The etch step (*Si)3SiBr + H(g) → Si-H-Si, with the radical bridging the two atoms whose bond has parted (H• breaking the Si-Si back bond) on Si(111) with one Br on each top Si atom (1.15 nm^2 surface supercell) was studied in r2SCAN+rVV10 (remark: its electronic state is in doubt), where its d(Si–H) of the new bond in the product equals 1.60 angstrom.

Within r2SCAN+rVV10, the etch step (*Ge)(*GeH)(*Si)SiH + H(g) → (*Ge)(*GeH)SiH2 + *Si• (H• breaking the Si-Si back bond) on Si0.5Ge0.5(100)-(2×1), with one H on each dimer atom (at a site with one Si that starts bonded to H at 1.49, Si at 2.36, Ge at 2.40 and Ge at 2.45 Å, whose 2.36 Å bond breaks, 1.22 nm² cell) (remark: one random arrangement of the alloy) is found to have a newly formed Si–H bond distance in the product state of 1.50 angstrom.